Relaxed structures from a DFT study of HfCp2Me2 adsorbed on hydroxylated α-Al2O3(0001), with 15.3 bridging OH per nm²

They can include metastable forms and reference structures, such as a clean host or a free molecule. Learned potentials proposed many of the starting structures, and made any amorphous part.

A slab (Al49C12H37HfO84), relaxed in r2SCAN+rVV10 with the first 35 atoms held:
183
Lattice="12.5758 0 0 -6.2879 10.891 0 0 0 28" pbc="T T F"
Al 0.001 0 5
Al 8.085 1.556 5
Al 3.594 3.112 5
Al -0.897 4.668 5
Al 7.187 6.224 5
Al 2.696 7.78 5
Al -1.796 9.335 5
O 11.002 0.59 5.137
O 1.299 1.069 5.137
O 3.871 1.453 5.137
O 6.511 2.146 5.137
O 9.383 2.625 5.137
O -0.621 3.009 5.137
O 2.019 3.702 5.137
O 4.892 4.181 5.137
O 7.464 4.565 5.137
O -2.472 5.258 5.137
O 0.401 5.737 5.137
O 2.972 6.121 5.137
O 5.612 6.814 5.137
O -4.091 7.293 5.137
O -1.519 7.677 5.137
O 1.121 8.369 5.137
O 3.994 8.848 5.137
O 6.565 9.233 5.137
O -3.37 9.925 5.137
O -0.498 10.404 5.137
O 2.074 10.789 5.137
Al 5.391 1.038 6.002
Al 0.899 2.594 6.002
Al 8.984 4.149 6.002
Al 4.492 5.705 6.002
Al 0.001 7.261 6.002
Al -4.49 8.817 6.002
Al 3.594 10.373 6.002
Al 2.696 0.519 6.281
Al 10.78 2.075 6.28
Al 6.288 3.631 6.281
Al 1.798 5.187 6.281
Al -2.694 6.743 6.281
Al 5.39 8.299 6.281
Al 0.899 9.854 6.281
O 4.275 0.065 7.281
O 6.789 0.559 7.278
O 9.598 0.933 7.279
O -0.217 1.621 7.281
O 2.297 2.116 7.279
O 5.106 2.489 7.278
O 7.868 3.178 7.28
O 10.382 3.671 7.278
O 0.615 4.044 7.278
O 3.377 4.733 7.281
O 5.89 5.227 7.279
O 8.699 5.601 7.28
O -1.115 6.289 7.28
O 1.398 6.782 7.277
O 4.208 7.157 7.279
O 6.97 7.845 7.282
O -3.093 8.338 7.279
O -0.285 8.712 7.278
O 2.48 9.401 7.279
O 4.992 9.895 7.279
O -4.775 10.268 7.279
Al 8.085 1.555 8.149
Al -0.896 4.667 8.147
Al 3.595 3.111 8.151
Al 7.186 6.223 8.152
Al 2.695 7.778 8.15
Al -1.795 9.334 8.152
Al -6.286 10.89 8.152
Al 5.387 1.038 8.612
Al 0.898 2.595 8.611
Al 8.978 4.152 8.611
Al 4.487 5.707 8.613
Al -0.002 7.263 8.612
Al -4.494 8.818 8.612
Al 3.59 10.373 8.611
O 8.36 0.122 9.464
O 11.183 0.478 9.472
O 1.11 0.964 9.467
O 3.867 1.677 9.46
O 6.693 2.035 9.466
O 9.195 2.521 9.462
O -0.62 3.231 9.463
O 2.2 3.592 9.472
O 4.705 4.076 9.467
O 7.461 4.789 9.465
O -2.291 5.146 9.469
O 0.212 5.63 9.464
O 2.97 6.344 9.463
O 5.795 6.702 9.469
O 8.297 7.188 9.467
O -1.522 7.899 9.466
O 1.306 8.262 9.46
O 3.808 8.745 9.466
O 6.563 9.457 9.466
O -3.187 9.813 9.468
O -0.685 10.299 9.466
Al 2.697 0.518 10.388
Al 10.774 2.074 10.378
Al 6.289 3.629 10.39
Al 1.798 5.188 10.398
Al -2.697 6.742 10.389
Al 5.39 8.297 10.39
Al 0.899 9.852 10.388
Al 12.555 0.02 10.725
Al 8.059 1.575 10.719
Al 3.574 3.131 10.72
Al -0.918 4.688 10.712
Al 7.161 6.243 10.723
Al 2.675 7.801 10.719
Al -1.818 9.357 10.724
O 6.935 0.443 11.607
O 9.601 1.106 11.573
O -0.418 1.552 11.628
O 2.442 2.001 11.596
H 0.336 2.169 11.608
O 5.112 2.653 11.566
O 7.661 3.095 11.628
O -2.042 3.554 11.603
O 0.611 4.223 11.591
O 3.17 4.651 11.631
O 6.038 5.11 11.611
O 8.703 5.769 11.576
O -1.319 6.209 11.629
O 1.535 6.676 11.578
H -0.567 6.829 11.632
O 4.213 7.324 11.567
O 6.764 7.766 11.629
O -2.944 8.223 11.611
H 7.517 8.38 11.648
O -0.278 8.877 11.568
O 2.27 9.319 11.628
O 5.143 9.782 11.616
O -4.769 10.437 11.572
O -2.223 10.876 11.627
H 4.815 0.604 11.656
H 8.41 3.712 11.66
H 3.916 5.275 11.659
H 3.021 9.935 11.659
H 7.32 0.162 12.44
H 2.791 1.731 12.449
H -1.613 3.246 12.405
H 6.428 4.826 12.442
H -2.554 7.947 12.443
H 5.542 9.488 12.438
H 9.723 1.415 12.471
H 5.282 2.883 12.479
H 0.736 4.543 12.487
H 8.835 6.05 12.482
H 1.816 6.468 12.473
H 4.369 7.573 12.478
H -0.098 9.115 12.477
H -4.582 10.678 12.48
H 2.528 3.74 13.671
H -1.789 5.064 13.69
H 0.575 1.903 13.76
H 0.366 6.263 13.879
H 10.784 2.441 14.352
H 2.012 6.068 14.539
C 1.163 2.242 14.602
C 2.199 3.206 14.553
C -1.853 4.648 14.688
C 0.944 6.008 14.773
C -1.85 3.279 15.033
H 0.73 6.814 15.492
C 1.042 1.801 15.947
C 2.703 3.367 15.864
Hf 0.309 4.179 15.918
C -1.911 5.393 15.891
H -1.895 6.47 15.965
H 3.472 4.062 16.165
H 0.347 1.059 16.311
C 10.672 3.177 16.447
C 1.999 2.493 16.722
H 10.654 2.262 17.018
C -1.958 4.488 16.973
H 2.148 2.394 17.786
H -1.999 4.747 18.018
C 0.806 4.987 17.954
H 1.878 5.196 18.028
H 0.271 5.924 18.142
H 0.558 4.311 18.78

A slab (Al49C12H37HfO84), relaxed in r2SCAN+rVV10 with the first 35 atoms held:
183
Lattice="12.5758 0 0 -6.2879 10.891 0 0 0 28" pbc="T T F"
Al 0.001 0 5
Al 8.085 1.556 5
Al 3.594 3.112 5
Al -0.897 4.668 5
Al 7.187 6.224 5
Al 2.696 7.78 5
Al -1.796 9.335 5
O 11.002 0.59 5.137
O 1.299 1.069 5.137
O 3.871 1.453 5.137
O 6.511 2.146 5.137
O 9.383 2.625 5.137
O -0.621 3.009 5.137
O 2.019 3.702 5.137
O 4.892 4.181 5.137
O 7.464 4.565 5.137
O -2.472 5.258 5.137
O 0.401 5.737 5.137
O 2.972 6.121 5.137
O 5.612 6.814 5.137
O -4.091 7.293 5.137
O -1.519 7.677 5.137
O 1.121 8.369 5.137
O 3.994 8.848 5.137
O 6.565 9.233 5.137
O -3.37 9.925 5.137
O -0.498 10.404 5.137
O 2.074 10.789 5.137
Al 5.391 1.038 6.002
Al 0.899 2.594 6.002
Al 8.984 4.149 6.002
Al 4.492 5.705 6.002
Al 0.001 7.261 6.002
Al -4.49 8.817 6.002
Al 3.594 10.373 6.002
Al 2.696 0.519 6.281
Al 10.78 2.075 6.281
Al 6.289 3.631 6.281
Al 1.798 5.187 6.281
Al -2.695 6.743 6.281
Al 5.39 8.298 6.282
Al 0.899 9.854 6.281
O 4.276 0.065 7.28
O 6.789 0.559 7.278
O 9.598 0.933 7.28
O -0.216 1.621 7.282
O 2.297 2.115 7.278
O 5.107 2.488 7.278
O 7.869 3.177 7.281
O 10.383 3.67 7.278
O 0.615 4.044 7.278
O 3.377 4.732 7.28
O 5.891 5.226 7.278
O 8.7 5.6 7.279
O -1.115 6.289 7.281
O 1.399 6.784 7.278
O 4.208 7.156 7.279
O 6.971 7.845 7.281
O -3.092 8.338 7.278
O -0.283 8.712 7.279
O 2.478 9.4 7.282
O 4.992 9.894 7.279
O -4.775 10.268 7.279
Al 3.595 3.11 8.148
Al -0.896 4.667 8.148
Al 8.086 1.554 8.151
Al 7.187 6.222 8.152
Al 2.697 7.778 8.153
Al -1.795 9.334 8.15
Al -6.287 10.889 8.154
Al 5.388 1.038 8.611
Al 0.898 2.592 8.611
Al 8.98 4.15 8.611
Al 4.49 5.706 8.612
Al -0.002 7.263 8.611
Al -4.496 8.817 8.613
Al 3.591 10.372 8.613
O 8.361 0.121 9.465
O 11.185 0.479 9.47
O 1.111 0.963 9.467
O 3.867 1.675 9.46
O 6.696 2.033 9.468
O 9.198 2.521 9.467
O -0.618 3.232 9.467
O 2.201 3.589 9.469
O 4.708 4.073 9.462
O 7.463 4.788 9.465
O -2.288 5.143 9.468
O 0.216 5.631 9.463
O 2.968 6.343 9.459
O 5.797 6.701 9.467
O 8.3 7.187 9.466
O -1.52 7.901 9.465
O 1.3 8.257 9.474
O 3.805 8.742 9.466
O 6.562 9.455 9.466
O -3.188 9.812 9.466
O -0.683 10.301 9.466
Al 2.694 0.515 10.388
Al 10.781 2.074 10.384
Al 6.291 3.629 10.388
Al 1.801 5.186 10.387
Al -2.695 6.74 10.388
Al 5.39 8.296 10.395
Al 0.9 9.854 10.39
Al 12.553 0.017 10.728
Al 8.064 1.578 10.723
Al 3.576 3.123 10.713
Al -0.916 4.686 10.715
Al 7.165 6.244 10.724
Al 2.673 7.799 10.725
Al -1.822 9.355 10.718
O 6.945 0.444 11.619
H 4.813 0.607 11.649
O 9.607 1.105 11.569
O -0.419 1.546 11.633
O 2.442 2.001 11.601
H 0.345 2.148 11.646
O 5.115 2.649 11.562
O 7.661 3.098 11.63
O -2.035 3.557 11.62
O 0.621 4.226 11.589
O 3.186 4.652 11.61
O 6.035 5.111 11.606
H 3.939 5.268 11.622
O 8.706 5.766 11.574
O -1.316 6.211 11.612
O 1.555 6.663 11.615
H -0.571 6.836 11.622
O 4.216 7.323 11.559
O 6.765 7.764 11.628
O -2.942 8.221 11.611
O -0.284 8.893 11.588
O 2.272 9.32 11.631
O 5.136 9.781 11.609
O -4.769 10.435 11.569
O -2.222 10.876 11.625
H 8.409 3.718 11.658
H 7.517 8.38 11.653
H 3.032 9.926 11.653
H 7.363 0.155 12.434
H 2.798 1.718 12.447
H -1.608 3.229 12.415
H 6.413 4.835 12.444
H -2.553 7.951 12.447
H 5.5 9.492 12.449
H 9.768 1.363 12.476
H 5.295 2.873 12.475
H 0.751 4.583 12.469
H 8.862 6.045 12.476
H 1.952 6.412 12.455
H 4.361 7.509 12.487
H -0.179 9.256 12.467
H -4.596 10.671 12.48
H 2.748 3.729 13.576
H 0.231 7.387 13.642
H -1.182 5.159 13.936
H 3.415 5.983 13.858
H 0.247 2.967 14.113
H 2.701 7.535 14.359
C 2.36 3.489 14.557
C -0.134 7 14.582
C -0.85 5.793 14.744
C 2.937 6.517 14.683
C 1.024 3.134 14.845
H 3.71 6.6 15.465
C 3.063 3.558 15.783
H 4.097 3.845 15.902
Hf 1.362 5.409 15.856
C 0.061 7.567 15.861
C -1.103 5.619 16.131
H 0.615 8.469 16.076
C 0.9 2.986 16.251
H -1.645 4.801 16.581
H 0.005 2.707 16.786
C 2.168 3.232 16.826
C -0.552 6.726 16.815
H 2.401 3.205 17.878
C 2.127 6.001 17.887
H -0.568 6.885 17.882
H 3.162 5.668 18.024
H 2.111 7.091 17.992
H 1.551 5.593 18.724
